Task: estimate the RPBE result for CsTiICl2 [P4/mmm] (remark: doubtful: it includes the strain energy of another functional's geometry).
Answer: enthalpy of mixing ΔH_mix from the Pm-3m end members CsTiCl3 and CsTiI3 32.39 meV atom⁻¹